First-principles data

Calculations on gaseous IrCp(CO)(SMe2)⁻ (doublet, in loosely held pieces, anion of: carbonyl(cyclopentadienyl)(dimethyl sulfide)iridium) with ωB97X-D3(BJ) (remark: the ion is at best metastable) yield a minimum Ir-C distance of 1.800 Å and an iridium–sulfur distance of 4.698 Å. Calculations on gaseous Ir(EtCp)(CO)⁺ (doublet, cation of: carbonyl(ethylcyclopentadienyl)iridium) with ωB97X-D3(BJ) yield a shortest centre–ligand Ir–C bond distance of 1.921 Å, a longest Ir–C distance from the central atom to a ligand of 2.248 Å and a C-Ir-EtCp angle of 133 degrees. Calculations on gaseous Ir(C2H4)(CO)⁻ (singlet, anion of: carbonyl(ethylene)iridium) with ωB97X-D3(BJ) yield a shortest centre–ligand Ir–C bond distance of 1.817 Å, a longest Ir–C distance from the central atom to a ligand of 2.139 Å and a C-Ir-C2H4 angle of 134 degrees. Calculations on gaseous Ir(MeCp)(chd) (name: (1,3-cyclohexadiene)(methylcyclopentadienyl)iridium) with ωB97X-D3(BJ) yield a shortest centre–ligand Ir–C bond distance of 2.108 Å, a longest Ir–C distance from the central atom to a ligand of 2.264 Å and a MeCp-Ir-chd angle of 175 degrees. With ωB97X-D3(BJ), we obtain for gaseous IrMe(CO)4⁺ (doublet, cation of: tetracarbonyl(methyl)iridium) a shortest centre–ligand Ir–C bond distance of 1.982 Å, a longest Ir–C distance from the central atom to a ligand of 2.130 Å, a smallest C–Ir–C bond angle of 85 ° and a maximum bond angle θ(C-Ir-C) of 171 °. Calculations on gaseous IrCp(NMe3)⁺ (doublet, rearranged, cation of: (cyclopentadienyl)(trimethylamine)iridium) with ωB97X-D3(BJ) yield a minimum Ir-C distance of 2.128 Å and an iridium–nitrogen distance of 2.077 Å. Calculations on gaseous IrCp(thf)⁻ (quartet, in loosely held pieces, anion of: (cyclopentadienyl)(tetrahydrofuran)iridium) with ωB97X-D3(BJ) (remark: a ground state's spin is unsure) yield a minimum Ir-C distance of 2.265 Å and an iridium–oxygen distance of 4.501 Å. Calculations on gaseous IrCp(py) (name: (cyclopentadienyl)(pyridine)iridium) with ωB97X-D3(BJ) yield a shortest centre–ligand Ir–C bond distance of 2.185 Å, a longest Ir–C distance from the central atom to a ligand of 2.280 Å, an iridium–nitrogen distance of 3.021 Å and a Cp–Ir–N bond angle of 144 °. With ωB97X-D3(BJ), we obtain for gaseous IrCp(CO) (name: carbonyl(cyclopentadienyl)iridium) (remark: a ground state's spin is unsure) a shortest centre–ligand Ir–C bond distance of 1.866 Å, a longest Ir–C distance from the central atom to a ligand of 2.276 Å and a C–Ir–Cp bond angle of 140 °. With ωB97X-D3(BJ), we obtain for gaseous Ir(MeCp)(C4H6)⁻ (doublet, rearranged, anion of: (butadiene)(methylcyclopentadienyl)iridium) (remark: the ion is at best metastable) a minimum Ir-C distance of 2.064 Å. Calculations on gaseous IrCp(cod) (name: (1,5-cyclooctadiene)(cyclopentadienyl)iridium) with ωB97X-D3(BJ) yield a shortest centre–ligand Ir–C bond distance of 2.089 Å, a longest Ir–C distance from the central atom to a ligand of 2.283 Å and a Cp-Ir-cod angle of 180 degrees. With ωB97X-D3(BJ), we obtain for gaseous IrCp(CO)2⁺ (doublet, cation of: dicarbonyl(cyclopentadienyl)iridium) a shortest centre–ligand Ir–C bond distance of 1.932 Å, a longest Ir–C distance from the central atom to a ligand of 2.251 Å, an angle between two Ir–C bonds of 94 °, a smallest C–Ir–Cp(centroid) angle of 130 ° and a widest C-Ir-Cp bond angle of 131 °.